Relaxed structures from a DFT study of an O vacancy holding one H in amorphous In-W oxide (In:W = 14:1)

They can include metastable forms and reference structures, such as a clean host or a free molecule. Learned potentials proposed many of the starting structures, and made any amorphous part.

A periodic cell (HIn56O95W4, charge +1), relaxed in r2SCAN:
156
Lattice="12.7012 0 0 0 12.7012 0 0 0 12.7012" pbc="T T T"
O 4.862 1.771 0.131
In 4.214 7.216 0.428
O 5.509 10.974 0.36
O 1.505 2.566 0.451
O 7.441 3.003 0.489
O 7.874 7.49 0.478
O 8.807 10.403 0.542
O 0.789 5.983 0.616
O 2.183 11.923 0.719
In 6.104 0.218 0.844
In 5.592 3.808 1.035
In 3.025 1.175 1.084
O 2.846 8.878 1.06
In 12.297 1.811 1.157
In 10.517 8.997 1.339
O 0.108 9.07 1.321
In 11.492 5.459 1.401
In 1.969 4.416 1.469
In 9.129 2.684 1.623
In 3.702 10.709 1.626
In 0.281 11.35 1.594
O 5.558 8.454 1.672
O 10.159 0.87 1.871
O 9.636 4.652 1.886
O 3.791 3.339 2.026
O 3.198 6.19 1.982
In 8.322 6.232 2.149
In 1.329 7.465 2.142
In 8.919 11.772 2.177
O 7.442 0.624 2.343
O 12.47 3.665 2.273
O 4.406 12.632 2.307
O 10.878 10.749 2.423
O 6.627 4.953 2.471
O 10.275 7.283 2.454
O 12.629 0.464 2.713
O 7.276 10.329 2.897
O 2.378 1.669 3.264
O 12.634 6.01 3.261
W 6.132 8.985 3.3
O 1.533 11.009 3.399
O 7.462 7.686 3.465
O 4.656 10.256 3.641
O 1.939 4.332 3.687
In 10.784 0.992 3.929
O 9.135 2.392 3.865
W 3.524 2.9 4.034
O 1.937 7.772 4.034
O 5.01 1.879 4.121
In 3.389 6.367 4.223
In 7.245 1.446 4.29
W 0.043 4.119 4.276
In 1.175 0.205 4.415
O 4.435 4.558 4.354
In 11.17 7.003 4.372
O 4.929 7.807 4.36
O 9.273 11.989 4.364
In 6.467 4.962 4.536
In 10.888 10.515 4.549
In 4.608 12.204 4.453
O 12.43 2.383 4.603
O 11.032 4.647 4.622
O 8.542 5.632 4.622
O 12.099 8.876 4.629
In 1.365 9.549 4.866
O 11.891 12.346 5.137
O 6.733 9.318 5.349
O 9.432 9.141 5.428
O 6.579 12.473 5.36
O 2.918 0.01 5.511
O 7.026 3.146 5.533
In 9.193 3.871 5.503
In 8.042 7.492 5.585
O 2.871 2.841 5.746
In 8.065 10.88 5.729
O 0.643 4.672 5.95
O 6.398 6.289 6.145
H 9.629 2.181 6.195
In 4.864 9.008 6.17
O 3.244 6.236 6.404
O 10.763 6.69 6.376
O 2.784 9.008 6.361
O 0.885 10.942 6.487
O 4.599 11.019 6.671
O 0.704 0.826 6.904
O 10.834 10.773 6.86
W 12.131 12.03 7.226
In 2.853 1.177 7.329
In 2.537 4.419 7.255
In 10.586 8.61 7.298
O 4.906 1.42 7.385
In 5.952 12.353 7.541
O 8.531 7.691 7.642
In 2.709 10.775 7.62
In 6.296 2.934 7.724
O 8.255 4.031 7.73
In 11.917 5.511 7.665
In 5.153 6.28 7.724
In 2.006 7.488 7.672
O 0.012 8.239 7.681
O 11.012 0.68 7.839
O 11.223 3.534 7.763
O 7.618 10.907 7.82
O 4.613 4.231 7.978
In 9.473 2.212 8.1
O 5.446 8.474 8.243
O 7.621 1.179 8.328
In 12.68 2.249 8.28
O 2.002 2.797 8.518
O 1.151 5.685 8.454
In 8.458 5.789 8.888
In 7.444 8.975 8.923
O 12.625 11.461 8.866
O 2.618 12.389 8.856
O 2.446 9.165 9.045
O 3.594 6.483 9.156
O 10.579 5.795 9.307
O 10.654 9.164 9.387
In 0.14 9.375 9.439
O 6.342 5.895 9.503
O 5.576 12.163 9.605
In 7.67 12.264 9.916
O 5.817 2.892 10.09
In 4.093 8.295 10.055
O 0.113 1.326 10.195
O 9.691 2.392 10.189
In 4.659 4.715 10.225
O 8.462 7.526 10.29
O 9.713 12.219 10.475
O 7.665 10.189 10.643
In 4.895 1.06 10.723
O 0.052 4.17 10.666
In 1.351 5.877 10.717
O 0.171 7.623 10.715
In 1.408 12.323 10.704
In 10.653 7.373 10.751
O 8.412 4.709 10.891
In 1.602 2.763 10.951
In 10.644 4.231 11.014
In 7.702 2.741 11.135
In 9.735 10.305 11.114
O 0.893 10.405 11.115
In 10.963 0.955 11.239
O 2.85 1.062 11.233
O 2.846 4.415 11.186
In 7.163 6.401 11.547
O 2.762 7.4 11.548
O 7.083 0.722 11.587
O 5.536 8.154 11.567
O 10.906 8.989 12.063
O 10.733 5.916 12.23
In 1.255 8.755 12.245
O 5.362 5.393 12.308
O 12.332 0.014 12.574
O 10.767 2.655 12.605
In 6.917 9.453 12.671

A periodic cell (HIn56O95W4, charge +1), relaxed in HSE06:
156
Lattice="12.7012 0 0 0 12.7012 0 0 0 12.7012" pbc="T T T"
O 4.841 1.741 0.131
In 4.207 7.222 0.419
O 5.536 10.979 0.365
O 1.522 2.563 0.467
O 7.429 2.971 0.52
O 7.84 7.476 0.475
O 8.796 10.404 0.548
O 0.786 5.971 0.648
In 6.111 0.229 0.845
O 2.197 11.935 0.781
O 2.858 8.898 1.03
In 3.029 1.173 1.118
In 5.602 3.829 1.054
In 12.304 1.815 1.173
In 10.555 9.002 1.345
O 0.129 9.083 1.284
In 11.49 5.452 1.407
In 1.96 4.418 1.495
In 9.138 2.703 1.637
In 3.737 10.717 1.594
In 0.286 11.375 1.604
O 5.552 8.445 1.677
O 10.133 0.881 1.898
O 9.626 4.67 1.886
O 3.797 3.36 2.015
O 3.192 6.208 1.973
In 8.315 6.251 2.146
In 1.338 7.472 2.109
In 8.918 11.763 2.181
O 12.46 3.665 2.273
O 4.423 12.637 2.31
O 7.423 0.575 2.366
O 10.873 10.741 2.432
O 6.654 4.94 2.488
O 10.268 7.302 2.464
O 12.629 0.479 2.734
O 7.285 10.281 2.905
O 2.391 1.685 3.271
O 12.613 5.992 3.272
W 6.12 8.975 3.297
O 1.469 10.994 3.424
O 7.419 7.651 3.483
O 4.665 10.267 3.599
O 1.924 4.319 3.682
In 10.777 0.986 3.928
O 9.117 2.372 3.877
W 3.527 2.921 4.021
O 1.908 7.764 4.004
O 5.016 1.928 4.09
In 3.379 6.391 4.228
In 7.224 1.451 4.285
W 0.023 4.123 4.279
O 4.424 4.589 4.322
In 1.178 0.179 4.415
In 11.168 6.994 4.378
O 4.896 7.839 4.364
O 9.267 11.959 4.37
In 4.617 12.196 4.427
In 6.459 4.968 4.544
O 12.389 2.401 4.59
O 11.02 4.646 4.638
O 12.07 8.869 4.629
In 10.87 10.505 4.555
O 8.532 5.634 4.677
In 1.335 9.522 4.863
O 11.871 12.345 5.135
O 6.715 9.316 5.337
O 6.561 12.48 5.349
O 2.942 0.033 5.473
O 7.023 3.152 5.532
In 9.174 3.857 5.491
O 9.416 9.142 5.465
In 8.022 7.498 5.599
O 2.907 2.868 5.733
In 8.037 10.875 5.715
O 0.637 4.643 5.941
O 6.355 6.317 6.127
H 9.664 2.226 6.223
In 4.865 8.997 6.184
O 2.778 8.99 6.34
O 3.224 6.231 6.406
O 10.822 6.698 6.392
O 0.901 10.963 6.442
O 4.592 11.003 6.666
O 0.709 0.819 6.878
O 10.874 10.755 6.865
W 12.137 12.031 7.198
In 2.879 1.191 7.279
In 2.537 4.425 7.257
In 10.599 8.598 7.305
O 4.93 1.412 7.382
In 5.936 12.332 7.549
O 8.533 7.671 7.648
In 2.698 10.754 7.578
In 6.308 2.92 7.738
In 11.909 5.478 7.68
In 5.156 6.265 7.729
In 2.006 7.493 7.678
O 0.038 8.29 7.685
O 11.022 0.664 7.817
O 11.247 3.511 7.836
O 8.238 4.023 7.769
O 7.596 10.898 7.795
O 4.625 4.227 7.986
In 9.483 2.224 8.131
O 5.464 8.461 8.239
O 7.649 1.177 8.343
In 0.002 2.216 8.275
O 1.137 5.696 8.446
O 2.003 2.787 8.468
O 12.666 11.466 8.825
O 2.653 12.388 8.769
In 8.457 5.777 8.914
In 7.456 8.971 8.91
O 2.478 9.172 9.032
O 3.596 6.49 9.137
O 10.577 5.788 9.321
O 10.659 9.153 9.393
In 0.131 9.382 9.444
O 6.334 5.891 9.515
O 5.593 12.194 9.613
In 7.676 12.283 9.928
In 4.101 8.283 10.042
O 5.824 2.893 10.111
O 0.117 1.315 10.201
O 9.696 2.391 10.22
In 4.664 4.704 10.22
O 8.458 7.515 10.289
O 9.71 12.216 10.511
In 1.454 12.328 10.543
O 7.671 10.19 10.621
In 4.902 1.073 10.735
O 0.065 4.173 10.7
In 1.347 5.882 10.709
O 0.182 7.641 10.727
In 10.656 7.365 10.759
O 8.406 4.706 10.916
In 1.597 2.76 10.985
In 10.657 4.221 11.027
O 2.839 4.414 11.125
In 9.718 10.301 11.125
O 0.926 10.444 11.08
O 2.845 1.06 11.164
In 7.702 2.747 11.161
In 10.969 0.946 11.268
In 7.15 6.402 11.543
O 2.76 7.403 11.539
O 7.088 0.734 11.593
O 5.522 8.163 11.566
O 10.866 8.976 12.066
O 10.757 5.904 12.229
In 1.29 8.802 12.218
O 5.36 5.389 12.315
O 12.28 0.028 12.64
O 10.772 2.652 12.621
In 6.92 9.45 12.669

A periodic cell (In56O96W4), relaxed in r2SCAN:
156
Lattice="12.7012 0 0 0 12.7012 0 0 0 12.7012" pbc="T T T"
O 4.873 1.722 0.138
O 12.05 12.687 0.067
In 4.228 7.235 0.433
O 7.889 7.562 0.408
O 5.508 11.011 0.36
O 1.438 2.526 0.483
O 7.374 3.098 0.462
O 0.786 5.988 0.649
O 8.84 10.482 0.57
O 2.174 11.928 0.669
In 6.139 0.228 0.925
In 5.569 3.911 1.046
In 3.016 1.177 1.078
O 2.851 8.875 1.066
In 12.147 1.802 1.312
O 0.11 9.074 1.324
In 10.509 9.062 1.334
In 11.486 5.495 1.403
In 1.95 4.387 1.479
In 0.283 11.355 1.577
O 5.563 8.518 1.653
In 3.667 10.722 1.657
In 8.954 2.818 1.75
O 9.607 4.763 1.801
O 3.797 3.323 1.997
O 3.201 6.179 1.965
In 8.306 6.341 2.11
In 1.309 7.453 2.176
O 12.474 3.699 2.283
In 8.969 11.846 2.272
O 4.401 12.629 2.32
O 7.531 0.668 2.38
O 10.185 1.257 2.408
O 6.448 5.316 2.363
O 10.288 7.333 2.411
O 10.876 10.793 2.445
O 0.002 0.402 2.734
O 7.228 10.454 2.882
O 2.42 1.667 3.249
O 12.577 6.014 3.315
W 6.15 9.058 3.275
O 7.541 7.852 3.412
O 1.625 10.939 3.359
O 8.067 3.228 3.626
O 1.948 4.32 3.69
O 4.653 10.285 3.685
W 3.546 2.891 4.045
O 1.991 7.731 4.04
O 5.012 1.852 4.157
In 3.488 6.361 4.188
W 0.054 4.118 4.283
O 4.483 4.527 4.292
O 4.983 7.838 4.339
In 1.246 0.152 4.36
In 10.79 1.063 4.382
In 6.569 4.814 4.396
In 11.043 6.98 4.371
O 9.328 11.933 4.441
In 7.321 1.54 4.543
In 4.662 12.243 4.458
O 12.58 2.36 4.625
O 11.004 4.488 4.627
O 8.65 5.807 4.56
O 12.12 8.824 4.583
In 10.923 10.471 4.558
In 1.386 9.504 4.855
O 11.993 12.262 5.173
O 6.757 9.364 5.349
O 9.468 9.097 5.442
O 6.606 12.486 5.417
In 9.108 4.001 5.525
O 2.94 12.691 5.519
In 7.972 7.526 5.572
O 9.396 1.904 5.718
O 2.886 2.837 5.754
O 6.795 3.199 5.815
In 8.112 10.884 5.789
O 0.643 4.712 5.946
O 6.405 6.201 6.041
In 4.886 9.009 6.15
O 3.27 6.193 6.378
O 10.798 6.623 6.39
O 2.815 8.966 6.355
O 0.928 10.877 6.496
O 4.624 11.001 6.699
O 10.879 10.713 6.883
O 0.721 0.774 6.979
W 12.179 11.97 7.245
In 2.842 1.159 7.337
In 2.527 4.392 7.262
In 10.61 8.545 7.3
O 4.87 1.365 7.508
In 11.929 5.409 7.648
O 8.531 7.671 7.623
In 2.737 10.731 7.608
In 5.956 12.327 7.593
O 11.251 3.417 7.659
O 8.455 4.034 7.66
In 5.183 6.226 7.655
In 2.028 7.45 7.654
O 0.046 8.226 7.674
O 11.019 0.601 7.827
In 6.246 2.904 7.815
O 7.64 10.891 7.857
In 9.486 2.119 7.97
O 4.56 4.209 8.038
O 5.48 8.436 8.209
O 7.62 1.168 8.356
In 12.669 2.182 8.374
O 1.981 2.767 8.528
O 1.159 5.658 8.459
O 2.681 12.337 8.849
In 8.508 5.761 8.857
In 7.464 8.95 8.928
O 12.693 11.414 8.883
O 2.459 9.146 9.048
O 3.62 6.48 9.12
O 10.625 5.756 9.294
O 6.378 5.847 9.437
O 10.679 9.125 9.385
In 0.167 9.335 9.445
O 5.617 12.135 9.67
In 7.706 12.262 9.95
In 4.111 8.272 10.036
O 9.729 2.37 10.122
O 5.844 2.89 10.102
In 4.646 4.719 10.214
O 0.134 1.229 10.274
O 8.488 7.494 10.255
O 9.754 12.191 10.42
O 0.043 4.103 10.627
In 1.517 12.258 10.637
In 1.344 5.842 10.706
In 10.669 7.346 10.737
O 0.191 7.598 10.726
O 7.706 10.169 10.653
In 4.94 1.046 10.769
O 8.431 4.705 10.87
In 1.59 2.723 11.015
In 10.636 4.183 11.024
In 7.747 2.735 11.139
In 9.776 10.305 11.121
O 0.881 10.397 11.144
O 2.873 1.052 11.214
O 2.832 4.394 11.195
In 10.938 0.943 11.272
In 7.166 6.413 11.511
O 2.776 7.382 11.542
O 5.552 8.173 11.541
O 7.162 0.732 11.627
O 10.905 8.958 12.062
O 5.348 5.428 12.243
O 10.799 5.886 12.189
In 1.27 8.733 12.259
O 10.651 2.605 12.646
In 6.928 9.508 12.663

A periodic cell (HIn56O95W4, charge -1), relaxed in r2SCAN:
156
Lattice="12.7012 0 0 0 12.7012 0 0 0 12.7012" pbc="T T T"
O 5.676 11.056 0.267
O 1.413 2.668 0.385
In 4.237 7.41 0.4
O 7.889 7.526 0.487
O 2.179 12.024 0.51
O 8.866 10.475 0.607
O 7.057 3.177 0.78
In 6.237 0.322 0.856
In 3.045 1.293 0.877
O 0.792 6.197 0.939
O 2.943 9.04 0.87
In 12.21 1.868 1.187
In 10.43 9.099 1.273
O 0.085 9.183 1.265
In 3.787 10.834 1.307
In 5.446 4.431 1.352
In 2.018 4.507 1.407
In 11.428 5.364 1.428
In 0.332 11.374 1.519
O 3.806 3.233 1.828
O 9.524 4.597 1.839
O 3.745 5.958 1.819
O 5.549 8.666 1.752
O 10.19 1.264 2.176
In 8.608 2.727 2.173
In 8.409 6.332 2.235
In 8.983 11.924 2.235
O 4.488 12.557 2.241
O 12.538 3.722 2.256
O 10.45 7.289 2.28
O 7.573 0.749 2.363
O 10.921 10.829 2.372
In 0.726 7.609 2.543
O 0.007 0.449 2.65
O 6.668 5.306 2.768
O 7.167 10.637 2.876
O 2.508 1.596 3.116
O 1.729 11.04 3.247
W 6.245 9.18 3.337
O 7.706 8.045 3.368
O 2.042 4.338 3.587
O 12.508 5.956 3.554
O 2.333 7.873 3.731
W 3.586 2.855 3.935
O 5.069 1.882 3.985
In 3.726 6.422 4.031
In 11.078 0.956 4.063
O 4.832 10.29 4.112
O 4.545 4.494 4.165
O 12.425 8.748 4.226
In 1.372 0.181 4.325
O 8.269 3.172 4.273
W 0.18 4.009 4.282
In 4.852 12.401 4.322
In 10.938 6.979 4.433
In 11.001 10.298 4.439
O 9.387 11.758 4.394
O 11.101 4.029 4.527
O 8.98 5.965 4.513
O 5.257 7.811 4.488
O 0.33 2.241 4.556
In 6.603 4.48 4.713
In 1.656 9.604 4.727
O 12.12 12.036 5.023
H 10.356 1.8 5.343
O 9.877 8.638 5.269
In 7.949 7.517 5.519
O 7.015 9.43 5.45
O 3.098 12.634 5.506
In 7.797 1.574 5.6
O 3.001 2.741 5.671
O 6.55 12.514 5.662
In 9.574 4.398 5.835
O 0.704 4.608 5.939
In 8.203 11.081 5.927
O 6.283 2.93 6.119
In 5.005 9.201 6.142
O 6.643 5.994 6.17
O 3.379 6.153 6.27
O 2.915 8.98 6.285
O 10.835 6.225 6.474
O 0.94 10.717 6.494
O 10.755 10.599 6.725
O 0.72 0.608 6.845
In 2.584 4.315 7.126
O 4.611 10.94 7.147
W 12.115 11.818 7.099
In 2.777 1.036 7.344
In 10.634 8.335 7.3
In 2.07 7.442 7.438
O 11.15 3.374 7.509
O 10.997 0.511 7.618
O 8.454 4.061 7.596
In 5.199 6.197 7.634
O 8.572 7.679 7.582
O 0.032 8.095 7.61
In 2.658 10.697 7.733
In 5.968 12.275 7.844
In 12.039 5.258 7.883
O 7.702 10.879 7.937
In 9.342 2.022 8.032
In 12.573 2.042 8.139
In 6.079 2.845 8.132
O 4.471 4.217 8.129
O 4.653 1.251 8.197
O 5.548 8.365 8.178
O 1.854 2.728 8.345
O 1.31 5.677 8.312
O 7.443 1.116 8.624
In 8.449 5.751 8.845
O 12.528 11.261 8.756
In 7.5 8.959 8.921
O 2.427 8.998 8.978
O 2.498 12.29 9.005
O 3.652 6.472 9.159
O 10.546 5.727 9.309
O 10.726 9.005 9.336
O 6.382 5.805 9.426
In 0.213 9.235 9.402
O 5.657 12.004 9.943
In 4.157 8.289 9.992
O 12.689 1.271 10.104
O 9.694 2.391 10.061
O 8.497 7.471 10.246
O 5.764 2.903 10.274
O 0.009 4.28 10.271
In 4.636 4.762 10.305
O 9.799 12.163 10.308
In 7.684 12.32 10.279
In 4.528 0.966 10.431
In 1.546 5.925 10.443
O 0.198 7.508 10.696
O 7.803 10.141 10.681
In 10.695 7.267 10.776
In 1.378 2.823 10.875
In 10.62 4.152 10.943
In 9.898 10.262 10.922
In 1.253 12.291 10.907
O 8.385 4.669 10.964
O 0.883 10.278 11.1
In 10.869 0.964 11.197
O 2.602 1.183 11.158
O 2.771 4.402 11.19
In 7.561 2.821 11.463
In 7.205 6.426 11.539
O 2.803 7.391 11.502
O 5.585 8.242 11.525
O 7.728 0.811 11.976
O 10.888 8.922 12.017
O 5.394 5.537 12.231
O 10.833 5.79 12.206
In 1.246 8.614 12.303
O 10.968 2.659 12.427
O 4.825 1.34 12.496
O 12.264 12.666 12.534
In 7.019 9.504 12.666

A periodic cell (HIn56O95W4, charge -1), relaxed in HSE06:
156
Lattice="12.7012 0 0 0 12.7012 0 0 0 12.7012" pbc="T T T"
O 5.721 11.059 0.249
O 1.422 2.666 0.392
In 4.238 7.425 0.391
O 7.83 7.484 0.477
O 2.209 12.03 0.529
O 8.828 10.436 0.686
O 2.973 9.071 0.821
In 6.243 0.313 0.872
In 3.045 1.302 0.89
O 7.009 3.191 0.87
O 0.782 6.185 0.951
In 12.202 1.869 1.185
O 0.1 9.193 1.241
In 3.838 10.848 1.243
In 10.449 9.126 1.268
In 1.996 4.506 1.415
In 5.419 4.483 1.399
In 11.405 5.36 1.429
In 0.356 11.388 1.532
O 3.794 3.255 1.831
O 9.503 4.607 1.843
O 3.749 5.982 1.805
O 5.534 8.709 1.766
O 10.199 1.291 2.2
In 8.61 2.729 2.204
O 12.527 3.727 2.243
In 8.396 6.344 2.236
O 7.605 0.733 2.332
O 10.435 7.31 2.257
In 8.975 11.894 2.275
O 4.517 12.526 2.254
O 10.927 10.834 2.385
In 0.698 7.607 2.531
O 0.02 0.463 2.645
O 6.666 5.329 2.796
O 7.143 10.635 2.954
O 2.521 1.596 3.112
O 1.688 11.037 3.278
O 7.665 8.037 3.381
W 6.218 9.176 3.361
O 12.476 5.959 3.533
O 2.028 4.343 3.566
O 2.3 7.858 3.717
W 3.582 2.861 3.926
O 5.056 1.898 3.99
In 3.704 6.429 4.035
In 11.105 0.977 4.061
O 4.532 4.507 4.14
O 12.414 8.752 4.211
O 4.836 10.3 4.163
In 1.378 0.176 4.326
O 8.239 3.181 4.285
W 0.179 4.018 4.271
In 4.846 12.404 4.331
In 10.933 6.999 4.416
O 9.374 11.725 4.419
O 0.342 2.262 4.545
O 11.107 4.028 4.511
O 9 5.984 4.513
O 5.205 7.829 4.476
In 11.006 10.309 4.451
In 6.58 4.492 4.726
In 1.644 9.584 4.729
O 12.12 12.053 5.023
H 10.346 1.795 5.331
O 9.878 8.641 5.265
In 7.968 7.516 5.525
O 6.988 9.392 5.468
O 3.107 12.683 5.502
O 3.004 2.779 5.648
In 7.792 1.617 5.652
O 6.544 12.551 5.673
In 9.593 4.414 5.806
O 0.718 4.635 5.897
In 8.121 11.075 5.879
O 6.622 6.025 6.149
O 6.285 2.969 6.158
In 4.984 9.194 6.152
O 3.374 6.147 6.283
O 2.905 8.963 6.285
O 10.866 6.253 6.463
O 0.986 10.751 6.467
O 10.841 10.555 6.712
O 0.723 0.611 6.855
In 2.574 4.316 7.126
W 12.141 11.813 7.094
O 4.612 10.929 7.168
In 10.661 8.334 7.281
In 2.764 1.025 7.359
O 11.214 3.378 7.452
In 2.079 7.431 7.453
O 11.015 0.476 7.603
O 8.522 4.119 7.564
In 5.206 6.18 7.635
O 8.591 7.688 7.583
O 0.06 8.115 7.61
In 2.661 10.682 7.737
In 12.029 5.253 7.868
O 7.69 10.868 7.897
In 5.969 12.264 7.866
In 9.345 2.039 7.989
O 4.46 4.215 8.132
O 4.638 1.222 8.209
In 12.563 2.031 8.156
In 6.029 2.812 8.155
O 5.553 8.352 8.186
O 1.845 2.725 8.311
O 1.291 5.676 8.318
O 7.43 1.134 8.658
O 12.544 11.238 8.738
In 8.468 5.762 8.83
In 7.495 8.957 8.898
O 2.447 8.99 8.979
O 2.502 12.27 9.003
O 3.665 6.469 9.145
O 10.558 5.719 9.317
O 10.745 8.975 9.323
O 6.396 5.773 9.416
In 0.226 9.224 9.399
O 9.918 2.37 9.932
In 4.157 8.267 9.991
O 5.675 12.017 9.959
O 0.045 1.247 10.098
O 8.493 7.446 10.24
O 5.696 2.9 10.291
O 0.025 4.269 10.315
In 4.612 4.776 10.296
In 7.687 12.356 10.306
O 9.78 12.157 10.385
In 4.53 0.952 10.452
In 1.51 5.912 10.456
O 0.199 7.519 10.713
O 7.807 10.135 10.658
In 10.708 7.244 10.788
In 9.893 10.226 10.837
In 1.388 2.816 10.895
In 10.62 4.118 10.934
In 1.278 12.287 10.905
O 8.372 4.595 10.97
O 0.904 10.279 11.08
In 10.926 0.953 11.169
O 2.613 1.18 11.156
O 2.761 4.405 11.163
In 7.209 6.39 11.521
O 2.797 7.374 11.499
O 5.565 8.241 11.527
In 7.404 2.869 11.562
O 7.684 0.874 11.965
O 10.821 8.916 12.004
O 5.41 5.506 12.219
O 10.828 5.753 12.196
In 1.276 8.638 12.289
O 10.975 2.623 12.41
O 4.82 1.309 12.518
O 12.305 12.665 12.532
In 7.033 9.481 12.659

A periodic cell (HIn56O95W4, charge +1), relaxed in r2SCAN:
156
Lattice="12.7012 0 0 0 12.7012 0 0 0 12.7012" pbc="T T T"
O 5.702 11.132 0.241
O 7.949 7.663 0.313
In 4.223 7.358 0.387
O 1.408 2.66 0.461
O 2.195 12.005 0.51
O 7.066 3.101 0.718
O 8.815 10.566 0.665
O 2.964 9.021 0.834
In 6.24 0.396 0.875
In 3.031 1.262 0.911
O 0.737 6.215 0.986
In 5.383 4.326 1.168
In 10.427 9.204 1.242
In 3.83 10.817 1.22
In 12.145 1.861 1.288
O 0.058 9.228 1.253
In 11.438 5.407 1.397
In 1.966 4.492 1.476
In 0.349 11.39 1.538
O 5.566 8.671 1.678
O 3.649 5.885 1.774
O 3.824 3.168 1.902
O 9.535 4.721 1.89
In 8.665 2.856 2.039
In 8.445 6.498 1.976
O 12.504 3.747 2.296
O 6.568 5.617 2.266
O 10.461 7.369 2.262
In 8.938 11.916 2.324
O 4.473 12.532 2.262
O 10.864 10.866 2.438
O 7.519 0.803 2.545
O 10.144 1.413 2.498
O 0.018 0.435 2.619
In 0.593 7.651 2.569
O 7.13 10.598 2.955
O 2.497 1.599 3.219
W 6.205 9.109 3.304
O 1.646 11.057 3.334
O 7.67 7.984 3.355
O 12.425 5.939 3.604
O 2.008 4.31 3.662
O 2.243 7.867 3.707
W 3.585 2.851 3.983
O 7.758 3.415 3.992
In 3.529 6.341 4.015
O 5.057 1.802 4.148
O 4.726 10.141 4.068
O 4.598 4.485 4.153
In 6.575 5.181 4.248
W 0.039 4.03 4.301
O 12.35 8.761 4.259
In 1.212 0.22 4.35
In 10.817 6.982 4.423
O 5.226 7.633 4.412
In 4.615 12.228 4.36
In 10.768 1.08 4.462
O 8.829 5.917 4.511
In 10.993 10.371 4.485
O 9.326 11.863 4.473
O 0.034 2.22 4.591
O 10.97 4.077 4.625
In 7.239 1.515 4.687
In 1.591 9.581 4.752
O 11.975 12.203 5.095
O 9.791 8.715 5.237
O 6.913 9.352 5.421
O 6.485 12.465 5.545
O 2.948 12.633 5.538
In 9.152 4.115 5.62
In 7.986 7.548 5.588
O 9.242 1.899 5.702
O 2.985 2.772 5.704
O 0.651 4.566 5.944
In 8.089 11.012 5.853
In 4.928 9.102 6.1
H 6.469 2.58 6.19
O 6.68 5.934 6.164
O 3.315 6.122 6.253
O 2.853 8.954 6.29
O 10.792 6.374 6.445
O 0.885 10.775 6.498
O 10.809 10.575 6.745
O 0.679 0.635 6.945
O 4.596 10.947 6.995
In 2.56 4.314 7.181
W 12.113 11.834 7.197
In 10.66 8.379 7.275
In 2.764 1.027 7.386
In 2.045 7.4 7.483
O 11.154 3.326 7.602
O 8.318 3.938 7.595
In 5.186 6.178 7.575
O 8.576 7.679 7.596
O 0.068 8.151 7.608
O 10.934 0.504 7.651
In 11.94 5.268 7.735
In 2.668 10.682 7.706
In 5.964 12.249 7.785
O 7.654 10.834 7.862
In 9.412 2.025 7.996
In 6.196 2.783 7.983
O 4.571 4.157 7.998
O 4.695 1.242 8.123
O 5.508 8.34 8.131
In 12.599 2.069 8.259
O 1.202 5.625 8.327
O 7.572 1.051 8.435
O 1.893 2.723 8.405
In 8.454 5.706 8.82
In 7.463 8.937 8.9
O 12.487 11.289 8.859
O 2.442 8.998 8.979
O 2.511 12.262 8.996
O 3.609 6.414 9.065
O 10.543 5.673 9.295
O 10.748 8.983 9.314
O 6.371 5.817 9.368
In 0.237 9.215 9.427
O 5.702 12.065 9.895
In 4.124 8.209 9.977
O 9.64 2.386 10.11
O 12.683 1.273 10.189
O 5.847 2.844 10.16
In 4.663 4.69 10.194
O 8.485 7.46 10.189
In 7.717 12.349 10.235
O 9.812 12.195 10.275
In 4.558 0.999 10.426
O 0.007 4.234 10.495
In 1.486 5.86 10.465
O 7.823 10.166 10.625
O 0.172 7.487 10.723
In 10.661 7.264 10.753
In 9.934 10.275 10.806
O 8.36 4.697 10.947
In 1.249 12.263 10.924
In 1.414 2.788 10.964
In 10.603 4.142 10.98
O 2.82 4.351 11.102
O 0.902 10.252 11.12
O 2.627 1.135 11.173
In 10.847 0.964 11.264
In 7.629 2.798 11.378
In 7.149 6.466 11.463
O 2.781 7.323 11.487
O 5.569 8.239 11.489
O 7.729 0.79 11.989
O 10.828 8.945 11.988
O 5.361 5.508 12.127
O 10.736 5.809 12.214
In 1.247 8.581 12.316
O 4.821 1.421 12.519
O 10.781 2.625 12.582
In 7.023 9.576 12.594
O 12.235 12.662 12.561
